Computed values

- ZrNiH2 (Cmmm): DFT (PBE) density of states within about 0.2 eV of the Fermi energy 0.450 states/eV per atom
- TiMoS<sub>4</sub> (P-6m2), +0.75% shear, axes [11-20] and [1-100]: DFT (LDA) (remark: doubtful) density of states within about 0.2 eV of the Fermi energy 0.202 states/eV per atom
- L12 MnNi<sub>3</sub>: DFT (LDA) density of states within about 0.2 eV of the Fermi energy 1.299 states/eV per atom, average band velocity magnitude at E<sub>F</sub> 1.966 10⁵ m/s, spin polarization near E<sub>F</sub> 21.94 %, maximum local spin moment 2.764 Bohr magnetons [experimental value: ordered moment = 3.18 μB (Cu3Au type, ordered, for Mn, 298 K, neutron diffraction)]
- HfSnO<sub>2</sub>S<sub>2</sub> (Cmmm), P = 16 GPa: DFT (PBE) density of states within about 0.2 eV of the Fermi energy 0.127 states/eV per atom